Computed values

cubic Y6MgSe8 (Fm-3m, no. 225)
functional: r2SCAN+rVV10
DOS(EF): 0.23 per eV per atom

orthorhombic ordered Zr0.5Ti1.5Co (Cmcm, no. 63)
functional: r2SCAN
volume scaling exponent of the magnetic moment: 5.93
bulk modulus −V(∂P/∂V): 140 GPa

monoclinic Cs2Cu2Si8O19 (P2_1/m, no. 11)
functional: r2SCAN
atomic volume: 16.0 Å³/atom

tetragonal CaMg6Si2 (P4/mmm, no. 123)
functional: r2SCAN
average Ca Bader charge: 1.40 e
average Mg Bader charge: 0.57 e
average Si Bader charge: -2.41 e

monoclinic PbIn2PaBr8 (P2/m, no. 10)
functional: HSE06
calculated bandgap: 2.82 eV

triclinic C17H16N4S (P-1, no. 2)
functional: r2SCAN+rVV10 shifted to the HSE06 gap
RI at 589 nm (vibration direction 41° from b): 1.59
refractive index at 589 nm in a direction 47° from the a axis: 2.17
refractive index at 589 nm at 21° to the c axis: 2.56

orthorhombic Zr2Rh2Zn (Immm, no. 71)
functional: r2SCAN
ratio of absorption cross-section to particle volume for a small sphere suspended in water at wavelengths of 400 to 700 nm: 13 μm²/μm³
ratio of absorption cross-section to particle volume for a small sphere suspended in water at wavelengths of 700 to 1350 nm: 5.2 μm²/μm³

La3Pd9PtB2 (P-3m1)
functional: r2SCAN
atomic volume: 18.2 Å³/atom

RbFeCoP2 (I-4m2)
functional: r2SCAN
shortest Co–P bond length: 2.21 angstrom
shortest Fe–P bond length: 2.21 angstrom
shortest Rb–P bond length: 3.49 angstrom

monoclinic KReF5 (C2/c, no. 15)
functional: r2SCAN
magnetic moment: 0.00 Bohr magnetons per atom

orthorhombic CuMg14NiO16 (Pmmm, no. 47)
functional: HSE06
max. abs. magnetic moment per Ni atom (within atomic spheres): 1.67 Bohr magnetons
max. abs. magnetic moment per Cu atom (within atomic spheres): 0.75 Bohr magnetons

K3GdV2O8 (P21/m)
functional: r2SCAN
opposite-spin valence band edge below the VBM: 0.02 eV
opposite-spin conduction band edge above the CBM: 0.03 eV

monoclinic La8NiRuRh2 (P2/m, no. 10)
functional: r2SCAN
plasma energy ħω_p: 2.51 eV
root-mean-square Fermi velocity: 2.95 ×10⁵ m/s
bulk resistivity × electron mean free path: 24.7 ×10⁻¹⁶ Ω m²
ħω_p,min: 2.47 eV
largest principal value of ωp: 2.56 eV
resistivity scaling figure of merit ρλ for the best axis: 23.6 ×10⁻¹⁶ Ω m²

tetragonal LaRh2AsP (P4/nmm, no. 129)
functional: r2SCAN
formation energy from the elements: -1.13 eV/atom

orthorhombic C15H15ClCuN3 (Cmc2_1, no. 36)
functional: r2SCAN+rVV10
conduction-band effective mass along b: 5.3 m_e
effective mass of electrons along the crystallographic a axis: 8.5 m_e
electron effective mass along the c axis: 18 m_e

SrAcCrO4 (I4mm)
functional: r2SCAN+U shifted to the HSE06 gap
ordinary refractive index at 589 nm: 2.09
refractive index nc at 589 nm: 2.12

orthorhombic CuInO(PO4) (Pnma, no. 62)
functional: r2SCAN shifted to the HSE06 gap
long-wavelength index of refraction: 1.78
high-frequency relative permittivity: 3.15
refractive index at 589 nm: 1.80
long-wavelength birefringence: 0.078
birefringence at 589 nm: 0.096
reciprocal dispersive power: 36

tetragonal TaW2 (I4/mmm, no. 139)
functional: r2SCAN
shear modulus of elasticity: 128 GPa
E: 334 GPa
transverse contraction ratio: 0.30
density: 18.4 g/cm³
bulk modulus −V(∂P/∂V): 280 GPa
AU: 0.04

AgAuZn6 (R-3)
functional: r2SCAN
main component Vzz of the EFG tensor at Ag: 7.40 ×10²¹ V/m²
silver electric field gradient (EFG) asymmetry parameter: 0.02
main component Vzz of the EFG tensor at Zn: 3.38 ×10²¹ V/m²
zinc electric field gradient (EFG) asymmetry parameter: 0.99
magnitude of e²qQ/h at the Zn site: 9.98 MHz
max. NQR freq. (Zn): 2.64 MHz

ThCr2Si2-type LaIr2Si2
functional: r2SCAN
shear modulus of elasticity: 108 GPa
E: 264 GPa
transverse contraction ratio: 0.22
density: 10.9 g/cm³
bulk modulus −V(∂P/∂V): 149 GPa
AU: 0.42

monoclinic SrHoAgTe3 (P2_1/m, no. 11)
functional: r2SCAN+rVV10
remark: 4f levels left out
energy above the convex hull: 0.0 meV atom⁻¹
density: 6.63 g/cm³
formation energy with SOC: -1.406 eV/atom

tetragonal Sr2Pb2SmCu3O8 (P4/mmm, no. 123)
functional: r2SCAN+U
largest sphere-integrated spin magnetic moment (4f moments omitted): 0.59 Bohr magnetons

tetragonal Ti5In2Al (I4/mmm, no. 139)
functional: r2SCAN
shear modulus of elasticity: 52.9 GPa
E: 136 GPa
transverse contraction ratio: 0.28
density: 5.72 g/cm³
bulk modulus −V(∂P/∂V): 105 GPa
AU: 3.0

rhombohedral PdTe (R3m, no. 160)
functional: r2SCAN
(ρλ)_max (worst transport axis): 35.7 ×10⁻¹⁶ Ω m²